Computed values

| crystal | space group | system | method | remark | result |
|---|---|---|---|---|---|
| Lu₂Ru₀.₅Ti₁.₅O₇ | #227 | random-alloy phase | r²SCAN | The cell didn't keep the structure that is given, since the atoms of one kind of site moved 0.12 Å together, so its values are those of a distorted form | formation energy -3.30 eV/atom |
| intermetallic Mg₅In₂(110) slab | #72 | terminated by Mg over In | r²SCAN | - | tensile surface stress averaged over directions 1.1 N/m |
| intermetallic SmRu₂(101̄0) slab | #194 | terminated by Sm₂Ru over 2 Ru | r²SCAN | - | outer atoms move out from slab middle (Sm) 0.19 Å; outer atoms move out from slab middle (Ru) -0.11 Å |
| Ba₂Cu₂Cd₂S₅ (barium copper cadmium sulfide) | #12 | (100) surface plane, terminated by Ba over S, from the bulk band edges | r²SCAN | - | electron affinity 2.35 eV |
| ZnGe(As₁₋ₓPₓ)₂ (x = 0.375) | #122 | random-alloy phase | r²SCAN | - | mean nearest neighbour distances (Zn–As) 2.44 Å; mean nearest neighbour distances (Zn–P) 2.37 Å; mean nearest neighbour distances (Ge–As) 2.43 Å; mean nearest neighbour distances (Ge–P) 2.35 Å |
| ZnPtF6 | R-3 | (11-26) surface, ending in 2 F (out of 3 F) over F (out of 3 F) and ZnPt | r²SCAN | - | filled surface states above valence top 0.98 eV; tensile surface stress averaged over directions 0.5 N/m |
| ordered Cd₀.₇₅Zn₀.₂₅Se | #215 | zinc vacancy | HSE06 | further charges may be stable | transition level above valence band (+2/0) 0.52 eV; transition level below conduction band (+2/0) 1.18 eV; transition level above valence band (0/-2) 0.68 eV; transition level below conduction band (0/-2) 1.02 eV |
| GdOI | P4/nmm | - | r2SCAN+rVV10 | - | volume 24.1 Å³/atom |
| AsO₄P(011) slab | #62 | terminated by As over O, from the bulk band edges | HSE06 | - | ionization potential 8.94 eV |
| CH₃NH₃AsO₂·H₂O(001) slab | #4 | terminated by H over 2 H (out of 3 H) and C, from the bulk band edges | HSE06 | - | ionization potential 5.03 eV |
| RbW₃Cl₉ (rubidium tungsten chloride) | #147 | (0001) surface plane, terminated by Rb over 6 Cl | r2SCAN+U | - | tensile surface stress averaged over directions -0.1 N/m |
| AgBSe₂ | #2 | - | HSE06 | - | calculated layer band gap 2.59 eV |
| pyrite-type OsS₂(110) slab | #205 | terminated by S over Os₂S₂ | r²SCAN | - | outer atoms move out from slab middle (S) -0.12 Å |
| ZnMn₂S₄ (zinc manganese sulfide) | #227 | neutral zinc vacancy, Zn-rich | r²SCAN | - | unrelaxed formation energy 2.28 eV; change of net moment -2 μB |
| cinnabar-type HgSe | - | native selenium interstitial | r2SCAN+rVV10 with HSE06 band edges | - | emission width at 300 K (electron capture at charge +1) 0.28 eV |
| cinnabar (HgS) | - | (112̄0) surface plane, terminated by S over 2 Hg, from the bulk band edges | r2SCAN+rVV10 | - | electron affinity 4.64 eV |